First-principles data

ordered Ge0.5Si0.5O2 (P-42_1m) by revPBE -> calculated minimum direct band gap 2.673 eV